First-principles data

Q: What does r²SCAN+rVV10 give for Sn$_2$BiSb$_2$ [R$\bar{3}$m, no. 166]?
A: The states at the Fermi level is 0.45 per eV per atom.

Task: estimate the r²SCAN result for SrLa$_2$Si$_2$ [P4/mbm, no. 127].
Answer: states at the Fermi level 0.38 per eV per atom

Q: What does r²SCAN+rVV10 give for Ba$_2$Ag$_4$GeBi$_3$ [P$\bar{4}$m2, no. 115]?
A: The states at the Fermi level is 0.37 per eV per atom.

Q: What does r²SCAN give for Ni3Pt2 [P-1]?
A: The states at the Fermi level is 0.91 per eV per atom.